Calculations on the point defect Vac_Al⁰ in Ga3AlO6 (R3) (40-site supercell, all Δμ = 0 relative to the elemental phases) with GGA-PBEsol yield a defect formation energy of 12.34 eV.
With GGA-PBEsol, we obtain for a neutral P interstitial in Al3InPAs3 (Pm) (32-atom cell, from the pure elements) a defect formation energy of 2.24 eV.
Calculations on a 2D sheet of ZrPtSe4 with GGA-PBE yield a conduction band minimum below the vacuum level of 4.67 eV.
With SCAN, we obtain for Pb4Zr2HfTiO12 (Amm2) (remark: doubtful: it includes the strain energy of another functional's geometry) an E_form of -2.74 eV/atom.
With PBE+D3(BJ), we obtain for a 2D sheet of NbSnS4 (P2/m) (1L) a N(E) within ~0.2 eV of E_F of 0.443 states/eV per atom.
Calculations on a 2D sheet of BiSbSeTe2 with HSE yield an ionization potential (IP) of 5.51 eV.
Calculations on the point defect O_N (next to 2 Ga and 2 In) in In2GaN2As (C2) (on 1 of 10 sublattice sites) with SevenNet-0 (machine-learned potential) yield a substitution energy of -2.76 eV.
Calculations on the point defect Pb_Ag (11-fold site) in Ag2CuSn (P21/m) ((001) biaxial strain ε_∥ = -1.2% (ordered-cell indexing), 12.5% Pb) with GGA-PBE yield a N(E) within ~0.4 eV of E_F of 0.299 states/eV per atom.
With HSE06@PBE, we obtain for the Mg4ZnS5(100) surface (C2/m) (5.3 Å thick) a calculated minimum direct energy gap of 2.567 eV.
Calculations on a film with its surfaces parallel to the (110) planes of TiO2 (titanium dioxide) (t ≈ 10 Å, outermost O atoms replaced with Se) with GGA-PBE yield an E_vac − E_F of 5.49 eV.
With GGA-PBE, we obtain for a neutral N vacancy (next to 3 Cr and 3 W) in W2MoCrN4 (Cm) (24-atom cell) (remark: doubtful) a N(E) within ~0.4 eV of E_F of 0.506 states/eV per atom.
Calculations on a 2D sheet of Ga2SeS (R3m) (3 ML) with HSE06@PBE yield a calculated minimum direct energy gap of 2.131 eV.
With r2SCAN+D3(BJ), we obtain for a sheet of Sb3GaSeS3Te2 (Cm) (2 layers) a cleaving energy of 0.34 J m-2.
With GGA-PBEsol, we obtain for BaSeS3 (P21/m) a calculated minimum direct energy gap of 0.800 eV.
Calculations on the point defect Al_Si in orthorhombic TiNiSi (Pnma) (on 1 of 8 sublattice sites) with GGA-PBEsol yield an a-axis lattice constant of 6.110 Å, a b-axis length of 3.640 Å, a lattice parameter c of 6.977 Å, a mean dopant-site bond length (CN = 9) of 2.513 Å and a change in average atomic volume of 1.063 %.
Calculations on In2GaSc2AlN6 (Cm) with rVV10 yield an electron effective mass of 0.20 m_e.
Calculations on the (001) surface of rock-salt NbC (Fm-3m) (13.4 Å film) with DFT-LDA (remark: doubtful: it includes the strain energy of another functional's geometry) yield a surface energy per unit area of 1.80 J m-2. Experiment gives NbC (Fm-3m) a mean surface energy of 2.35 J/m².
With GGA-PBEsol, we obtain for cubic silicon diphosphide a N(E) within ~0.4 eV of E_F of 0.136 states/eV per atom.
Calculations on the point defect As_Se in pyrite-type palladium diselenide (on 1 of 16 sublattice sites) with GGA-PBEsol yield a N(E) within ~0.4 eV of E_F of 0.552 states/eV per atom.
With DFT-LDA, we obtain for CaBiS2F (P4/nmm) a calculated energy band gap of 0.72 eV.
Calculations on the Pt2Mo-type VNi2(110) surface (10.2 Å thick) with GGA-PBE (remark: doubtful: it includes the strain energy of another functional's geometry) yield a surface energy per unit area of 2.23 J m-2.
Calculations on the point defect Ti_Cr in CuCr2Se4 (I41/amd) (on 1 of 8 sublattice sites) with PET-OMat-S (machine-learned potential) yield a substitution energy of -1.70 eV.
With HSE06@PBE, we obtain for Rb2PdBiAs (Amm2) a calculated energy band gap of 0.92 eV.
With GGA-PBEsol, we obtain for the (110) surface of YScN2 (P4/mmm) (7.0 Å film) an ionization potential (IP) of 3.18 eV.